Computed values

Calculations on a free-standing (100) film of 6 cation layers cut from polar orthorhombic (Pca21) ZrO2 (polar axis c, 1×2 cell, bare, doped with 1 Zn for Zr and 1 O vacancy per 51 Å² cell, dopants in the outermost cation layer) with one-shot HSE06 on r²SCAN+rVV10 orbitals and geometries (remark: not checked against measurements) yield a solution energy (taking up wurtzite ZnO and giving off monoclinic ZrO2) of 0.006 eV per Zn.